{"formula": "β-Si3N4", "sg": "P63/m", "case": "Au on Si's site, charge -2, spin 1/2, about C1 symmetry, nucleus: N with 3 Si at 1.72 to 1.75 Å, 4.65 Å from the atom with the most spin", "xc": "DFT-HSE06", "principal component of A(¹⁴N) with the smallest absolute value [MHz]": 3.99, "intermediate-magnitude principal value of the ¹⁴N hyperfine tensor [MHz]": 4.07, "¹⁴N hyperfine A-tensor eigenvalue with the largest absolute value [MHz]": 7.51, "core contribution to A_iso(¹⁴N) [MHz]": -1.01}